Calculated properties

compound	symmetry	theory	volume per atom [Å³/atom]
Au8Pd3	C2/m, No. 12	EAM (force field)	16.3
Ni3GeTe2	P6_3/mmc, No. 194	r²SCAN+rVV10	18.0